Calculated properties

Li2B10H10 [P6422]
functional: r2SCAN
strongest Raman line: 2605 cm-1
strongest Raman line percent of area: 26
strongest Raman line efficiency: 230 ×10⁻⁹ per cm per sr
total Raman efficiency: 870 ×10⁻⁹ per cm per sr
mean electronic permittivity: 2.81

trigonal silver aluminium sulfide [No. 156]
functional: r2SCAN
strongest Raman line: 177 cm-1
strongest Raman line percent of area: 53
strongest Raman line efficiency: 400 ×10⁻⁹ per cm per sr
total Raman efficiency: 750 ×10⁻⁹ per cm per sr
mean electronic permittivity: 6.81

SrTe3O8 [P42/m]
functional: r2SCAN
strongest Raman line: 723 cm-1
strongest Raman line percent of area: 33
strongest Raman line efficiency: 780 ×10⁻⁹ per cm per sr
total Raman efficiency: 2300 ×10⁻⁹ per cm per sr
mean electronic permittivity: 4.71

rhombohedral Al3O3(PO4) [No. 160]
functional: r2SCAN
strongest Raman line: 1136 cm-1
strongest Raman line percent of area: 29
strongest Raman line efficiency: 12 ×10⁻⁹ per cm per sr
total Raman efficiency: 40 ×10⁻⁹ per cm per sr
mean electronic permittivity: 2.78

hexagonal CsLi(NH2)2 [No. 180]
functional: r2SCAN
strongest Raman line: 3414 cm-1
strongest Raman line percent of area: 24
strongest Raman line efficiency: 150 ×10⁻⁹ per cm per sr
total Raman efficiency: 620 ×10⁻⁹ per cm per sr
mean electronic permittivity: 2.88

trigonal zinc oxide [No. 156]
functional: r2SCAN
strongest Raman line: 86 cm-1
strongest Raman line percent of area: 32
strongest Raman line efficiency: 16 ×10⁻⁹ per cm per sr
total Raman efficiency: 50 ×10⁻⁹ per cm per sr
mean electronic permittivity: 4.46
measured: ZnO (2H, P63mc): electronic permittivity = 3.72

rhombohedral LuSF [No. 166]
functional: r2SCAN
strongest Raman line: 221 cm-1
strongest Raman line percent of area: 81
strongest Raman line efficiency: 280 ×10⁻⁹ per cm per sr
total Raman efficiency: 340 ×10⁻⁹ per cm per sr
mean electronic permittivity: 4.60

triclinic Ca4MgAl2Si3O14 [No. 1]
functional: r2SCAN
strongest Raman line: 638 cm-1
strongest Raman line percent of area: 11
strongest Raman line efficiency: 9.6 ×10⁻⁹ per cm per sr
total Raman efficiency: 89 ×10⁻⁹ per cm per sr
mean electronic permittivity: 2.79

ZnBeTe2 [R3m]
functional: r2SCAN+rVV10 and r2SCAN
strongest Raman line: 152 cm-1
strongest Raman line percent of area: 34
strongest Raman line efficiency: 410 ×10⁻⁹ per cm per sr
total Raman efficiency: 1200 ×10⁻⁹ per cm per sr
mean electronic permittivity: 7.34

MgSb2S4 [C2/m]
functional: r2SCAN+rVV10 and r2SCAN
strongest Raman line: 58 cm-1
strongest Raman line percent of area: 26
strongest Raman line efficiency: 4500 ×10⁻⁹ per cm per sr
total Raman efficiency: 17000 ×10⁻⁹ per cm per sr
mean electronic permittivity: 6.54

monoclinic Cu2Al2TeS3 [No. 5]
functional: r2SCAN
strongest Raman line: 279 cm-1
strongest Raman line percent of area: 51
strongest Raman line efficiency: 1800 ×10⁻⁹ per cm per sr
total Raman efficiency: 3500 ×10⁻⁹ per cm per sr
mean electronic permittivity: 6.75

monoclinic KLaGeS4 [No. 4]
functional: r2SCAN+rVV10 and r2SCAN
strongest Raman line: 371 cm-1
strongest Raman line percent of area: 27
strongest Raman line efficiency: 540 ×10⁻⁹ per cm per sr
total Raman efficiency: 2000 ×10⁻⁹ per cm per sr
mean electronic permittivity: 4.54

triclinic IrP3O9 [No. 2]
functional: r2SCAN
strongest Raman line: 261 cm-1
strongest Raman line percent of area: 14
strongest Raman line efficiency: 46 ×10⁻⁹ per cm per sr
total Raman efficiency: 330 ×10⁻⁹ per cm per sr
mean electronic permittivity: 2.78

monoclinic Mg2ZnN2 [No. 12]
functional: r2SCAN
strongest Raman line: 269 cm-1
strongest Raman line percent of area: 40
strongest Raman line efficiency: 650 ×10⁻⁹ per cm per sr
total Raman efficiency: 1600 ×10⁻⁹ per cm per sr
mean electronic permittivity: 5.31

α-tin
functional: r2SCAN
strongest Raman line: 188 cm-1

orthorhombic gallium tantalate [No. 65]
functional: r2SCAN
strongest Raman line: 643 cm-1
strongest Raman line percent of area: 29
strongest Raman line efficiency: 100 ×10⁻⁹ per cm per sr
total Raman efficiency: 360 ×10⁻⁹ per cm per sr
mean electronic permittivity: 4.68

monoclinic Ag2HgSiSe2S2 [No. 5]
functional: r2SCAN
strongest Raman line: 163 cm-1
strongest Raman line percent of area: 21
strongest Raman line efficiency: 2400 ×10⁻⁹ per cm per sr
total Raman efficiency: 12000 ×10⁻⁹ per cm per sr
mean electronic permittivity: 7.66

full-Heusler Ni2NbSn
functional: r2SCAN
strongest Raman line: 118 cm-1

trigonal InGeS3 [No. 162]
functional: r2SCAN+rVV10 and r2SCAN
strongest Raman line: 250 cm-1
strongest Raman line percent of area: 62
strongest Raman line efficiency: 3200 ×10⁻⁹ per cm per sr
total Raman efficiency: 5200 ×10⁻⁹ per cm per sr
mean electronic permittivity: 6.58

AgIn3Se5 [P1]
functional: r2SCAN+rVV10 and r2SCAN
strongest Raman line: 147 cm-1
strongest Raman line percent of area: 29
strongest Raman line efficiency: 5400 ×10⁻⁹ per cm per sr
total Raman efficiency: 18000 ×10⁻⁹ per cm per sr
mean electronic permittivity: 7.53

triclinic ordered Hf0.75Zr0.25O2 [No. 2]
functional: r2SCAN
strongest Raman line: 654 cm-1
strongest Raman line percent of area: 10
strongest Raman line efficiency: 59 ×10⁻⁹ per cm per sr
total Raman efficiency: 570 ×10⁻⁹ per cm per sr
mean electronic permittivity: 4.62

orthorhombic Sr2Al2O5 [No. 46]
functional: r2SCAN
strongest Raman line: 503 cm-1
strongest Raman line percent of area: 31
strongest Raman line efficiency: 35 ×10⁻⁹ per cm per sr
total Raman efficiency: 110 ×10⁻⁹ per cm per sr
mean electronic permittivity: 3.29

tetragonal AgAlGeTe4 [No. 82]
functional: r2SCAN+rVV10 and r2SCAN
strongest Raman line: 79 cm-1
strongest Raman line percent of area: 26
strongest Raman line efficiency: 21000 ×10⁻⁹ per cm per sr
total Raman efficiency: 79000 ×10⁻⁹ per cm per sr
mean electronic permittivity: 10.20

TiS [P63/mmc]
functional: r2SCAN
strongest Raman line: 282 cm-1

trigonal scandium tellurate [No. 150]
functional: r2SCAN
strongest Raman line: 726 cm-1
strongest Raman line percent of area: 33
strongest Raman line efficiency: 220 ×10⁻⁹ per cm per sr
total Raman efficiency: 670 ×10⁻⁹ per cm per sr
mean electronic permittivity: 4.06

orthorhombic Ba2LaAlS5 [No. 36]
functional: r2SCAN+rVV10 and r2SCAN
strongest Raman line: 277 cm-1
strongest Raman line percent of area: 14
strongest Raman line efficiency: 110 ×10⁻⁹ per cm per sr
total Raman efficiency: 790 ×10⁻⁹ per cm per sr
mean electronic permittivity: 4.88

orthorhombic Li3GaSiO5 [No. 33]
functional: r2SCAN
strongest Raman line: 531 cm-1
strongest Raman line percent of area: 18
strongest Raman line efficiency: 21 ×10⁻⁹ per cm per sr
total Raman efficiency: 120 ×10⁻⁹ per cm per sr
mean electronic permittivity: 2.77

Ba2P2O7 [Pnma]
functional: r2SCAN
strongest Raman line: 1043 cm-1
strongest Raman line percent of area: 25
strongest Raman line efficiency: 38 ×10⁻⁹ per cm per sr
total Raman efficiency: 150 ×10⁻⁹ per cm per sr
mean electronic permittivity: 2.62

orthorhombic Sr3SnS4 [No. 25]
functional: r2SCAN+rVV10 and r2SCAN
strongest Raman line: 89 cm-1
strongest Raman line percent of area: 45
strongest Raman line efficiency: 19000 ×10⁻⁹ per cm per sr
total Raman efficiency: 42000 ×10⁻⁹ per cm per sr
mean electronic permittivity: 6.67

orthorhombic BaSrMgSb2 [No. 36]
functional: r2SCAN+rVV10 and r2SCAN
strongest Raman line: 88 cm-1
strongest Raman line percent of area: 11
strongest Raman line efficiency: 500 ×10⁻⁹ per cm per sr
total Raman efficiency: 4700 ×10⁻⁹ per cm per sr
mean electronic permittivity: 8.68

Sr3W2O9 [C2/c]
functional: r2SCAN
strongest Raman line: 877 cm-1
strongest Raman line percent of area: 22
strongest Raman line efficiency: 560 ×10⁻⁹ per cm per sr
total Raman efficiency: 2500 ×10⁻⁹ per cm per sr
mean electronic permittivity: 4.30

monoclinic calcium gallogermanate [No. 5]
functional: r2SCAN
strongest Raman line: 799 cm-1
strongest Raman line percent of area: 22
strongest Raman line efficiency: 62 ×10⁻⁹ per cm per sr
total Raman efficiency: 280 ×10⁻⁹ per cm per sr
mean electronic permittivity: 3.32